Simulation summary

Within r²SCAN with half a core hole, an O atom (neighbours Ga at 1.87 Å (which has 4 O), Ga at 1.92 Å (5 O), In at 2.09 Å (5 O); 2.91 Å from the defect) at an O vacancy (charge 0; the missing O was bonded to 2 In and 1 Ga; nearest metals In at 1.4 Å, Ga at 1.7 Å, In at 2.2 Å, Ga at 3.7 Å and Ga at 3.7 Å) in amorphous form of InGaZnO4 (broadening = 1 eV, energy calibrated to expt. ZnO peak) (remark: such values missed their lab check; a learned potential made the glass) is found to have an O K-edge XANES onset energy at σ = 0.25 Mb of 531.27 eV, a normalized first moment of the O K-edge XAS spectrum over 528–548 eV of 538.78 eV, an energy of the 1st of 4 peaks in the oxygen K-edge X-ray absorption spectrum of 531.8 eV, a position of the 2nd of 4 oxygen K-edge absorption peaks of 535.6 eV, a hν at O K-edge XAS peak 3 of 4 of 537.8 eV and an O K-edge XAS peak position (4th of 4 peaks) of 541.5 eV.
Within r²SCAN+rVV10, a 6-atom rhodium cluster on the α-cristobalite SiO2(101) surface functionalized with 4.9 Si-CH3 groups/nm² (lowest-energy structure found, unreacted with the surface) (remark: this method missed its lab check; an atom lies within the surface; rests on an intact structure that is metastable against reacting with the surface) is found to have a cluster binding energy per atom vs. separated adatoms on the surface (positive = bound) of 1.56 eV and a dissociation energy for loss of one atom as an isolated adatom of 2.34 eV.